First-principles data

With PW91, we obtain for HfLi₂N₂(101̄1) in P3̄m1 (d_slab = 7.5 Å) an E_vac − E_VBM of 2.99 eV.

With DFT-LDA, we obtain for chalcopyrite CdSiAs₂(110) in I4̄2d (d_slab = 4.2 Å) an E_vac − E_VBM of 5.48 eV.